Calculations on PtPd5Y2 [No. 55] with DFT (r2SCAN) yield a N(EF) of 0.47 per eV per atom.